Computed values

crystal; symmetry; case; functional; result
LaYO3; P3m1, no. 156; point defect Va_La^0, simulation box of 30 atoms; LDA; "net spin magnetization integrated over the cell 2.999 μB; largest atomic spin magnetic moment 0.234 μB"
Sn3Se2Te; P-3m1, no. 164; point defect Cl_Te, substitution level 1/4; PBEsol; "lattice parameter a 4.265 Å; average distance from the impurity site to the 6 nearest atoms 3.113 Å; volume change per atom 0.036 %"